1. In2Ti2O7 (C2/m): r2SCAN meta-GGA volume per atom 13.7 Å³/atom